DFT results

Formula & Symmetry & Case & Method & Adsorption energy E_ads of OH calculated with the HSE06 hybrid functional [eV] \\
\hline
M'-TaTmO4 (010) & - & - & the study of adsorption in HSE06 (starting from r²SCAN's structures) & 2.29 \\
CdCuGeO4 (010) & P2_1/c, No. 14 & slab: large & the study of adsorption in HSE06 (starting from r²SCAN's structures) & 1.37 \\
orthorhombic SnCaO3 (001) & - & slab: large & the study of adsorption in HSE06 (starting from r²SCAN's structures) & 1.11 \\
NbSmO4 (010) & C2/c, No. 15 & - & the study of adsorption in HSE06 (starting from r²SCAN's structures) & 2.28 \\